Computed values

| Formula | Space group | Case | Theory | DOS near E_F (about ±0.2 eV) [states/eV per atom] |
|---|---|---|---|---|
| YCu2As2(11-20) surface | P-3m1 | t_film = 6.0 Å | LDA | 0.667 |
| AuCu2Zn | - | thin (100)-oriented layer, thickness: approx. 8 Å | vdW-DF-cx | 0.284 |
| ScHfGe4(010) surface | Amm2 | t_film = 7.6 Å | r2SCAN-L | 0.668 |
| Y3Ru2Ni(101) surface | P4/mmm | t_film = 9.6 Å | PBEsol | 0.725 |